| compound | case | functional | remark | result |
|---|---|---|---|---|
| the reaction CH2OH* → HCHO* + H* on Ir(211) | - | harmonic transition-state theory on r²SCAN+rVV10//rev-vdW-DF2 | the same calculation in rev-vdW-DF2 missed its lab check on barriers | decadic logarithm of the forward rate coefficient in s⁻¹ at 200 °C 7.7; decadic logarithm of the forward rate coefficient in s⁻¹ at 300 °C 8.5; decadic logarithm of the forward rate coefficient in s⁻¹ at 400 °C 9.2; 300 °C reverse rate constant per site at unit coverages, log10(k/s⁻¹) 2.8 |
| conversion of adsorbed Al(CH3)3Cl and adsorbed RhCl2 into adsorbed Al(CH3)2Cl and adsorbed Rh(CH3)Cl2 on Al/Rh-terminated RhAl(110) | - | harmonic transition-state theory on r²SCAN+rVV10//rev-vdW-DF2 | the same calculation in rev-vdW-DF2 missed its lab check on barriers; a pose with a barely broken bond is lower; the saddle is only one stage's, and another may be higher; DFT didn't follow the whole path | log10 of the site-normalized forward rate constant in s⁻¹ at unit coverages, 200 °C 5.2; log10 of the site-normalized forward rate constant in s⁻¹ at unit coverages, 300 °C 6.7; log10 of the site-normalized forward rate constant in s⁻¹ at unit coverages, 400 °C 7.8 |
| SiH2Br(ads) → SiH2(ads) + Br(ads) on tetragonal MoSi2(110) (Mo/Si termination) | - | harmonic transition-state theory on rev-vdW-DF2 | this method missed its lab check on barriers | decadic logarithm of the forward rate coefficient in s⁻¹ at 200 °C 11.4; decadic logarithm of the forward rate coefficient in s⁻¹ at 300 °C 11.7; decadic logarithm of the forward rate coefficient in s⁻¹ at 400 °C 11.8; 300 °C reverse rate constant per site at unit coverages, log10(k/s⁻¹) 7.4 |
| conversion of adsorbed Mo(CH2CHCHCH2) and adsorbed oxygen into adsorbed Mo(CH2CHCCH2) and adsorbed OH on Mo(110) | - | harmonic transition-state theory on RPBE//rev-vdW-DF2 | - | log10 of the site-normalized forward rate constant in s⁻¹ at unit coverages, 200 °C -4.3; log10 of the site-normalized forward rate constant in s⁻¹ at unit coverages, 300 °C -1.2; log10 of the site-normalized forward rate constant in s⁻¹ at unit coverages, 400 °C 1.1 |
| conversion of adsorbed CH3C(C)C(CH3)CO and adsorbed oxygen into adsorbed CH2C(C)C(CH3)CO and adsorbed OH on Ru(10-15) | - | harmonic transition-state theory on rev-vdW-DF2 | this method missed its lab check on barriers | log10 of the site-normalized forward rate constant in s⁻¹ at unit coverages, 200 °C 1.1; log10 of the site-normalized forward rate constant in s⁻¹ at unit coverages, 300 °C 3.1; log10 of the site-normalized forward rate constant in s⁻¹ at unit coverages, 400 °C 4.5; 300 °C reverse rate constant per site at unit coverages, log10(k/s⁻¹) 1.8 |
| elementary step Si3H8(ads) + Cl(ads) → SiH3SiH2SiH2(ads) + HCl(ads) on tetragonal WSi2(112) with Si termination | - | harmonic transition-state theory on RPBE//rev-vdW-DF2 | - | log10 of the site-normalized forward rate constant in s⁻¹ at unit coverages, 200 °C -4.4; log10 of the site-normalized forward rate constant in s⁻¹ at unit coverages, 300 °C -1.5; log10 of the site-normalized forward rate constant in s⁻¹ at unit coverages, 400 °C 0.5; 300 °C reverse rate constant per site at unit coverages, log10(k/s⁻¹) 3.3 |
| the reaction Rh(C2H4)(Cp)* → Rh(C2H4)* + (Cp)* on Rh(111) | - | harmonic transition-state theory on optB88-vdW//rev-vdW-DF2 | the same calculation in rev-vdW-DF2 missed its lab check on barriers; DFT didn't follow the whole path | decadic logarithm of the forward rate coefficient in s⁻¹ at 200 °C 11.7; decadic logarithm of the forward rate coefficient in s⁻¹ at 300 °C 11.9; decadic logarithm of the forward rate coefficient in s⁻¹ at 400 °C 12.1; 300 °C reverse rate constant per site at unit coverages, log10(k/s⁻¹) 8.0 |
| the reaction cyclo[CCH2CHCHCHCHCHCH]* → cyclo[CCH2CCHCHCHCHCH]* + H* on Si-terminated PtSi(011) (axes b < a < c) | - | harmonic transition-state theory on r²SCAN+rVV10//rev-vdW-DF2 | the same calculation in rev-vdW-DF2 missed its lab check on barriers | decadic logarithm of the forward rate coefficient in s⁻¹ at 200 °C -3.1; decadic logarithm of the forward rate coefficient in s⁻¹ at 300 °C -0.3; decadic logarithm of the forward rate coefficient in s⁻¹ at 400 °C 1.7; 300 °C reverse rate constant per site at unit coverages, log10(k/s⁻¹) 1.1 |
| reaction Cu(acac)* → Cu* + acac* on Cu(111) | acac: acetylacetonate | harmonic transition-state theory on r²SCAN+rVV10//rev-vdW-DF2 | the same calculation in rev-vdW-DF2 missed its lab check on barriers | decadic logarithm of the forward rate coefficient in s⁻¹ at 200 °C 5.9; decadic logarithm of the forward rate coefficient in s⁻¹ at 300 °C 7.1; decadic logarithm of the forward rate coefficient in s⁻¹ at 400 °C 7.9; 300 °C reverse rate constant per site at unit coverages, log10(k/s⁻¹) 11.3 |
| the reaction acac* → CH3CCHC(CH3)O* + O* on Al/Ni-terminated NiAl(110) | acac: acetylacetonate | harmonic transition-state theory on optB88-vdW//rev-vdW-DF2 | the same calculation in rev-vdW-DF2 missed its lab check on barriers | decadic logarithm of the forward rate coefficient in s⁻¹ at 200 °C 5.9; decadic logarithm of the forward rate coefficient in s⁻¹ at 300 °C 6.9; decadic logarithm of the forward rate coefficient in s⁻¹ at 400 °C 7.5; 300 °C reverse rate constant per site at unit coverages, log10(k/s⁻¹) 7.6 |
| reaction WO(Cp)* → W(Cp)* + O* on W(110) | - | harmonic transition-state theory on r²SCAN+rVV10//rev-vdW-DF2 | the same calculation in rev-vdW-DF2 missed its lab check on barriers; the barrier may be too low, as DFT didn't follow the whole path | decadic logarithm of the forward rate coefficient in s⁻¹ at 200 °C 4.6; decadic logarithm of the forward rate coefficient in s⁻¹ at 300 °C 6.1; decadic logarithm of the forward rate coefficient in s⁻¹ at 400 °C 7.2; 300 °C reverse rate constant per site at unit coverages, log10(k/s⁻¹) 3.5 |
| decomposition SiCl2I2* → SiCl2I* + I* over Si-terminated IrSi(011), indexed with b < a < c | - | harmonic transition-state theory on optB88-vdW//rev-vdW-DF2 | the same calculation in rev-vdW-DF2 missed its lab check on barriers; DFT didn't follow the whole path | decadic logarithm of the forward rate coefficient in s⁻¹ at 200 °C 11.3; decadic logarithm of the forward rate coefficient in s⁻¹ at 300 °C 11.5; decadic logarithm of the forward rate coefficient in s⁻¹ at 400 °C 11.7; 300 °C reverse rate constant per site at unit coverages, log10(k/s⁻¹) -3.4; log10 of the reaction probability per incident gas molecule at 300 °C 0.0 |
| SiCl2N(CH3)2* → N(CH3)2* + SiCl2* on Si-terminated NbSi2(10-12) | - | harmonic transition-state theory on rev-vdW-DF2 | this method missed its lab check on barriers | decadic logarithm of the forward rate coefficient in s⁻¹ at 200 °C 7.6; decadic logarithm of the forward rate coefficient in s⁻¹ at 300 °C 8.7; decadic logarithm of the forward rate coefficient in s⁻¹ at 400 °C 9.4; 300 °C reverse rate constant per site at unit coverages, log10(k/s⁻¹) 9.4 |
| CHCNC(ads) → CHC(ads) + CN(ads) on mixed-terminated (Al/Ir) IrAl(110) | - | harmonic transition-state theory on r²SCAN+rVV10//rev-vdW-DF2 | the same calculation in rev-vdW-DF2 missed its lab check on barriers | decadic logarithm of the forward rate coefficient in s⁻¹ at 200 °C 10.6; decadic logarithm of the forward rate coefficient in s⁻¹ at 300 °C 11.2; decadic logarithm of the forward rate coefficient in s⁻¹ at 400 °C 11.5; 300 °C reverse rate constant per site at unit coverages, log10(k/s⁻¹) 6.1 |
| Si3H8* → SiH3SiH2SiH2* + H* on C49 TiSi2(021) (Si-terminated, a < c < b setting) | - | harmonic transition-state theory on r²SCAN+rVV10//rev-vdW-DF2 | the same calculation in rev-vdW-DF2 missed its lab check on barriers; an adsorbate has partly split; the barrier may be too low, as DFT didn't follow the whole path | decadic logarithm of the forward rate coefficient in s⁻¹ at 200 °C 11.1; decadic logarithm of the forward rate coefficient in s⁻¹ at 300 °C 11.5; decadic logarithm of the forward rate coefficient in s⁻¹ at 400 °C 11.7 |
| dissociation of adsorbed CH3N(CH)CHCN(CH3)CH3 into adsorbed CH3N(CH)CHCN(CH2)CH3 and H on Co(0001) | - | harmonic transition-state theory on r²SCAN+rVV10//rev-vdW-DF2 | the same calculation in rev-vdW-DF2 missed its lab check on barriers; its magnetic state may differ from rev-vdW-DF2's | decadic logarithm of the forward rate coefficient in s⁻¹ at 200 °C 4.4; decadic logarithm of the forward rate coefficient in s⁻¹ at 300 °C 5.9; decadic logarithm of the forward rate coefficient in s⁻¹ at 400 °C 6.9; 300 °C reverse rate constant per site at unit coverages, log10(k/s⁻¹) 3.7 |